Computed values

According to r2SCAN+rVV10, a-Si₀.₇₉P₀.₁₁Li₀.₁O₁.₉ (remark: a learned potential made the glass) has a ρ of 2.255 g/cm^3, an elastic modulus (E) of 65.5 GPa, an average cation coordination number of 4.01, an avg. bond length of 1.647 angstrom and a formation energy of -2.85 eV per atom.

According to r2SCAN+rVV10, a-Te₀.₈Si₀.₀₈Se₀.₀₇Sb₀.₀₅ (remark: a learned potential made the glass) has a ρ of 5.361 g/cm^3, an elastic modulus (E) of 19.3 GPa, a ⟨CN⟩ of 2.42, an avg. bond length of 2.734 angstrom and a formation energy of 0.0458 eV per atom.

According to DFT (r2SCAN), amorphous Fe60Co30Y10 (remark: a learned potential made the glass) has a ρ of 7.414 g/cm^3, a ⟨CN⟩ of 12.5, an avg. bond length of 2.668 angstrom and a formation energy of 0.0544 eV per atom.

At the r2SCAN+rVV10 level, a-Te₀.₈₉Si₀.₁₁ (remark: a learned potential made the glass) shows a ρ of 5.333 g/cm^3, an elastic modulus (E) of 18.5 GPa, a ⟨CN⟩ of 2.41, an avg. bond length of 2.741 angstrom and a formation energy of 0.0930 eV per atom.

At the r2SCAN+rVV10 level, amorphous silicon strontium oxynitride (Sr/(Si+Sr) = 0.3, N/(N+O) = 0.18) (remark: a learned potential made the glass) shows a ρ of 3.245 g/cm^3, an elastic modulus (E) of 83.2 GPa, an average cation coordination number of 4.84, an avg. bond length of 2.059 angstrom and a formation energy of -2.75 eV per atom.

According to a learned potential, a-Sr₀.₅Si₀.₃Al₀.₂O₁.₄ has a ρ of 3.638 g/cm^3, an atomic number density of 65.71 atoms/nm³ and an average cation coordination number of 5.444.

At the r2SCAN+rVV10 level, a-Zn₀.₄₁Si₀.₃In₀.₂₉O₁.₄₅ (remark: a learned potential made the glass) shows a ρ of 4.937 g/cm^3, an elastic modulus (E) of 92.2 GPa, an average cation coordination number of 4.58, an avg. bond length of 1.958 angstrom and a formation energy of -2.13 eV per atom.

At the r2SCAN+rVV10 level, a-Ta₀.₅₆Si₀.₄₄O₂.₂₈ (remark: a learned potential made the glass) shows a ρ of 5.160 g/cm^3, an elastic modulus (E) of 76.8 GPa, an average cation coordination number of 4.79, an avg. bond length of 1.818 angstrom and a formation energy of -2.99 eV per atom.

According to r2SCAN+rVV10, a-Al₀.₆₉Si₀.₂₃Ca₀.₀₈O₁.₅₈ (remark: a learned potential made the glass) has a ρ of 2.953 g/cm^3, an elastic modulus (E) of 117 GPa, an average cation coordination number of 4.53, an avg. bond length of 1.836 angstrom and a formation energy of -3.16 eV per atom.

At the r2SCAN+rVV10 level, amorphous Si53Al47 oxynitride with 49% N (remark: a learned potential made the glass) shows a ρ of 2.925 g/cm^3, an elastic modulus (E) of 169 GPa, an average cation coordination number of 4.13, an avg. bond length of 1.772 angstrom and a formation energy of -2.07 eV per atom.

According to r2SCAN+rVV10, a-As₀.₄₅Se₀.₃Ge₀.₂₅ (remark: a learned potential made the glass) has a ρ of 4.703 g/cm^3, an elastic modulus (E) of 29.3 GPa, a ⟨CN⟩ of 2.95, an avg. bond length of 2.453 angstrom and a formation energy of -0.0220 eV per atom.

According to r2SCAN+rVV10, amorphous Ag22As15In11Se52 (remark: a learned potential made the glass) has a ρ of 5.836 g/cm^3, an elastic modulus (E) of 29.6 GPa, an avg. bond length of 2.640 angstrom and a formation energy of -0.201 eV per atom.

According to r2SCAN+rVV10, amorphous Sb32As13Te55 (remark: a learned potential made the glass) has a ρ of 5.767 g/cm^3, an elastic modulus (E) of 20.5 GPa, a ⟨CN⟩ of 2.66, an avg. bond length of 2.837 angstrom and a formation energy of 0.0390 eV per atom.

At the r2SCAN+rVV10 level, amorphous silicon calcium oxynitride (Ca/(Si+Ca) = 0.34, N/(N+O) = 0.19) (remark: a learned potential made the glass) shows a ρ of 2.804 g/cm^3, an elastic modulus (E) of 89.9 GPa, an average cation coordination number of 4.69, an avg. bond length of 1.985 angstrom and a formation energy of -2.74 eV per atom.

According to r2SCAN+rVV10, amorphous hafnium silicon aluminum oxynitride (Si/(Hf+Si+Al) = 0.23, Al/(Hf+Si+Al) = 0.1, N/(N+O) = 0.3) (remark: a learned potential made the glass) has a ρ of 7.851 g/cm^3, an elastic modulus (E) of 155 GPa, an average cation coordination number of 5.46, an avg. bond length of 2.025 angstrom and a formation energy of -2.87 eV per atom.

According to r2SCAN+rVV10, a-Ge₀.₃₆Se₀.₃₃Ga₀.₂₄S₀.₀₇ (remark: a learned potential made the glass) has a ρ of 4.787 g/cm^3, an elastic modulus (E) of 51.5 GPa, a ⟨CN⟩ of 3.43, an avg. bond length of 2.455 angstrom and a formation energy of -0.260 eV per atom.

According to DFT (r2SCAN), amorphous Ta71Ni24Al5 (remark: a learned potential made the glass) has a ρ of 14.59 g/cm^3, a ⟨CN⟩ of 12.5, an avg. bond length of 2.866 angstrom and a formation energy of -0.00386 eV per atom.

According to r2SCAN+rVV10, amorphous Si35Te48Se17 (remark: a learned potential made the glass) has a ρ of 4.028 g/cm^3, an elastic modulus (E) of 15.0 GPa, a ⟨CN⟩ of 2.72, an avg. bond length of 2.470 angstrom and a formation energy of -0.0895 eV per atom.

At the r2SCAN+rVV10 level, a-Ti₀.₅₉La₀.₃₆Ta₀.₀₅O₁.₈₅ (remark: a learned potential made the glass) shows a ρ of 5.175 g/cm^3, an elastic modulus (E) of 103 GPa, an average cation coordination number of 6.35, an avg. bond length of 2.210 angstrom and a formation energy of -3.52 eV per atom.

At the r2SCAN+rVV10 level, a-Sn₀.₄₅In₀.₃₈Zn₀.₁₇Ox (remark: a learned potential made the glass) shows a ρ of 6.533 g/cm^3, an elastic modulus (E) of 109 GPa, an average cation coordination number of 5.50, an avg. bond length of 2.090 angstrom and a formation energy of -1.74 eV per atom.

At the r2SCAN+rVV10 level, amorphous Si50Mg34Al16 oxide (remark: a learned potential made the glass) shows a ρ of 2.707 g/cm^3, an elastic modulus (E) of 96.9 GPa, an average cation coordination number of 4.33, an avg. bond length of 1.806 angstrom and a formation energy of -3.02 eV per atom.

At the a learned potential level, a-Se₀.₇₅Si₀.₂Ge₀.₀₅ shows a ρ of 3.410 g/cm^3, an atomic number density of 29.99 atoms/nm³ and a ⟨r⟩ of 2.501.

According to r2SCAN+rVV10, a-S₀.₅₉Se₀.₂₉Ge₀.₁₂ (remark: a learned potential made the glass) has a ρ of 2.903 g/cm^3, an elastic modulus (E) of 10.5 GPa, a ⟨CN⟩ of 2.24, an avg. bond length of 2.215 angstrom and a formation energy of -0.0311 eV per atom.

According to r2SCAN+rVV10, a-S₀.₇₇Ge₀.₁₅Te₀.₀₈ (remark: a learned potential made the glass) has a ρ of 2.679 g/cm^3, an elastic modulus (E) of 11.9 GPa, a ⟨CN⟩ of 2.30, an avg. bond length of 2.206 angstrom and a formation energy of -0.0703 eV per atom.

According to r2SCAN+rVV10, a-Zn₀.₅Sn₀.₂₁In₀.₂Hf₀.₀₉O₁.₄ (remark: a learned potential made the glass) has a ρ of 6.552 g/cm^3, an elastic modulus (E) of 109 GPa, an average cation coordination number of 5.02, an avg. bond length of 2.060 angstrom and a formation energy of -1.89 eV per atom.

According to r2SCAN+rVV10, amorphous Si84B16 oxynitride with 48% N (remark: a learned potential made the glass) has a ρ of 2.580 g/cm^3, an elastic modulus (E) of 139 GPa, an average cation coordination number of 3.82, an avg. bond length of 1.656 angstrom and a formation energy of -1.89 eV per atom.

At the r2SCAN+rVV10 level, a-Zn₀.₃₅Al₀.₂₇Si₀.₂₂In₀.₁₆O₁.₄₄ (remark: a learned potential made the glass) shows a ρ of 4.310 g/cm^3, an elastic modulus (E) of 100 GPa, an average cation coordination number of 4.45, an avg. bond length of 1.901 angstrom and a formation energy of -2.42 eV per atom.

According to r2SCAN+rVV10, amorphous silicon zirconium oxynitride (Zr/(Si+Zr) = 0.07, N/(N+O) = 0.75) (remark: a learned potential made the glass) has a ρ of 3.137 g/cm^3, an elastic modulus (E) of 205 GPa, an average cation coordination number of 4.14, an avg. bond length of 1.766 angstrom and a formation energy of -1.50 eV per atom.

At the r2SCAN+rVV10 level, a-Si₀.₅₉Al₀.₃₁Na₀.₁O₁.₆₉ (remark: a learned potential made the glass) shows a ρ of 2.411 g/cm^3, an elastic modulus (E) of 73.2 GPa, an average cation coordination number of 4.17, an avg. bond length of 1.768 angstrom and a formation energy of -2.99 eV per atom.

According to r2SCAN+rVV10, a-Ge₀.₄₈Te₀.₃₆Se₀.₁₆ (remark: a learned potential made the glass) has a ρ of 5.334 g/cm^3, an elastic modulus (E) of 29.4 GPa, a ⟨CN⟩ of 2.97, an avg. bond length of 2.661 angstrom and a formation energy of -0.000303 eV per atom.

At the r2SCAN+rVV10 level, amorphous Ti37La32Zr31 oxide (remark: a learned potential made the glass) shows a ρ of 5.280 g/cm^3, an elastic modulus (E) of 108 GPa, an average cation coordination number of 6.49, an avg. bond length of 2.219 angstrom and a formation energy of -3.60 eV per atom.

At the DFT (r2SCAN) level, Fe₀.₇₄P₀.₁₈Si₀.₀₈ metallic glass (remark: a learned potential made the glass) shows a ρ of 6.957 g/cm^3, a ⟨CN⟩ of 12.1, an avg. bond length of 2.555 angstrom and a formation energy of -0.144 eV per atom.